Calculated properties

Mg$_{2}$La in #194, Cd replacing Mg (Cd$_{\mathrm{Mg}}$) (site 1 of 2), 1 out of 24 by HSE06 hybrid DFT → substitution energy -0.43 eV
chromium nitride in #194, (11$\bar{2}$0) face, 6.6 Å slab by r2SCAN meta-GGA (remark: doubtful) → computed band gap 0.00 eV
CaBi$_{2}$S$_{4}$, neutral S monovacancy (V$_{\mathrm{S}}$) (6-fold site) in a sheet, calculated in a cell of 28 atoms by GGA-PBEsol (remark: doubtful) → ionization energy 5.22 eV
MoAl$_{5}$ in #155 by v2-sregTM → density of states within about 0.4 eV of the Fermi level 0.262 states/eV per atom